Simulation summary

As measured, GeSe2 (orthorhombic) has a density of 4.345 g/cm³. At the rVV10 level, rhombohedral germanium diselenide (space group R-3m, rhombohedral) shows a density of 5.445 g/cm³, an average nearest-neighbor distance of 2.643 Å, a lattice parameter a of 3.730 Å, a cell length c of 17.50 Å and an average distance from the Ge site to its 6 nearest neighbors of 2.643 Å.

According to AM05, monoclinic C1 Ge5 (space group P2<sub>1</sub>, monoclinic) has an average DOS within approximately ±0.4 eV of the Fermi level of 0.291 states/eV per atom.

According to MACE-MPA-0 (machine-learned potential), Ti3HfCN3 (space group I4mm) has a mean atomic volume of 10.3 A^3/atom.

At the BEEF-vdW level, TaPd (space group P4/mmm) (remark: without LO-TO splitting) shows a highest phonon wavenumber at q = 0 (without LO–TO splitting) of 173 cm-1.

At the DFT-PBEsol level, ReRh2 (space group Cmcm) (at 5 GPa) (remark: without LO-TO splitting) shows a highest phonon wavenumber at q = 0 (without LO–TO splitting) of 272 cm-1.

According to DD-r²SCANH+SOC, monoclinic AlGaV<sub>2</sub>O<sub>8</sub> (aluminum gallium vanadium oxide) (space group Cm, monoclinic) has a calculated E<sub>g</sub> of 4.32 eV.

At the MACE-MPA-0 (machine-learned potential) level, trigonal Cs<sub>2</sub>BaMnBr<sub>6</sub> (cesium barium manganese bromide) (space group P-3m1, trigonal) shows a formation energy of -1.77 eV per atom.

At the DFT-r2SCAN level, rhombohedral Fe<sub>5</sub>Ni<sub>3</sub> intermetallic (space group R32, rhombohedral) (remark: without LO-TO splitting) shows a highest phonon wavenumber at q = 0 (without LO–TO splitting) of 353 cm-1.

At the r²SCAN+D3(BJ) level, Ca3Ag (space group P-6m2) (remark: doubtful) shows a Fermi-surface average of v<sub>F</sub> of 3.771 10⁵ m/s.

At the DFT-r2SCAN level, triclinic Ag2 Al1 Cd1 Ga1 S8 Zn3 (space group P1, triclinic) (remark: without LO-TO splitting) shows a highest phonon wavenumber at q = 0 (without LO–TO splitting) of 442 cm-1.

At the PET-OMat-S (machine-learned potential) level, monoclinic Cd1 Cu2 S1 Sn1 Te3 (space group Cm, monoclinic) shows a modulus of rigidity (Hill average) of 18.67 GPa, a VRH Young's modulus of 49.50 GPa, an ω<sub>max</sub>(Γ) of the simulation cell of 272.2 cm-1, a Poisson's ratio ν<sub>H</sub> in the Hill approximation of 0.326, an isotropic aggregate V<sub>P</sub> of 3.578 km/s and a v<sub>t</sub> (polycrystal) of 1.819 km/s.

At the HISS level, orthorhombic Cd1 Cu2 Hf1 Se2 Te2 (space group Fmm2, orthorhombic) shows a calculated E<sub>g</sub> of 1.91 eV.